First-principles data

When cubic Cd$_4$SO$_3$ (space group P$\bar{4}$3m, No. 215) is calculated with DFT (PBEsol), the formation energy referenced to the F$\bar{4}$3m phases of CdO and CdS is 40.99 meV atom⁻¹.